Calculated properties

non-crystalline AlN, one Ar atom, bottleneck in one glass cell, ring composition 6 Al + 6 N, center-to-nearest-atom distance 1.91 Å in the unperturbed host, shortest contact r(Ar···Al) = 2.25 Å by rev-vdW-DF2 on r2SCAN+rVV10 geometries (remark: not checked against measurements; a learned potential made the glass; bonds of the glass change; a lower path may be missing) → activation energy for permeation, from the gas phase to the top of the easiest path through the glass 7.28 eV